formula & space group & case & method & result \\
\hline
ordered CdS0.25Se0.25Te0.5 & #121 & in the Hg4SSeTe2 lattice & DFT-r2SCAN & mean distance to the nearest neighbour 2.668 Å; mean distance from the Cd site to its 4 nearest neighbours 2.738 Å \\
GaBrI$_{2}$ & Cm, #8 & on the lattice of AlBrI2 & HSE06+D3 & mean distance to the nearest neighbour 2.433 Å; mean distance from the Ga site to its 4 nearest neighbours 2.533 Å \\
CsScGeBr$_{3}$Cl$_{3}$ & P1, #1 & on the lattice of RbScGeBr3Cl3 & DFT-r2SCAN & mean distance to the nearest neighbour 2.643 Å; mean distance from the Cs site to its 6 nearest neighbours 3.447 Å \\
Nb$_{2}$O$_{5}$ & P$\bar{1}$, #2 & on the lattice of V2O5 & rVV10 & mean distance to the nearest neighbour 1.814 Å; mean distance from the Nb site to its first shell of neighbours 1.899 Å \\
TiAl$_{3}$ & Pmmm, #47 & on the lattice of NiAl3 & DFT-r2SCAN & mean distance to the nearest neighbour 2.660 Å; mean distance from the Ti site to its 12 nearest neighbours 2.697 Å \\
Cs$_{2}$NaInBr$_{4}$ & P2/m, #10 & on the lattice of Cs2NaInI4 & DFT-r2SCAN & mean distance to the nearest neighbour 3.519 Å; mean distance from the Br site to its 6 nearest neighbours 3.640 Å \\
ZnSe & - & +5.4% shear strain between [110] and [001] & DFT-r2SCAN & mean distance to the nearest neighbour 2.434 Å; shortest distance from Zn to its first shell of neighbours 2.434 Å; longest distance from Zn to its first shell of neighbours 2.475 Å \\
Al5P3As2 & R3m & +2.4% biaxial strain in the (0001) plane, other dimensions held & DFT-r2SCAN & mean distance to the nearest neighbour 2.414 Å; shortest distance from As to its first shell of neighbours 2.468 Å; longest distance from As to its first shell of neighbours 2.475 Å \\